DFT results

MoSTe (P-3m1), neutral sulfur monovacancy (VS), biaxially strained by +3% in the (0001) plane (ordered-cell indices), supercell of 24 atoms | rev-vdW-DF2 | mean radial displacement of the defect's first coordination shell (positive outward) 0.009 Å | largest displacement of a host atom 0.122 Å
alpha-Ta2C (P-3m1), neutral C vacancy, 27-atom cell | PBEsol | mean radial displacement of the defect's first coordination shell (positive outward) 0.034 Å | largest displacement of a host atom 0.036 Å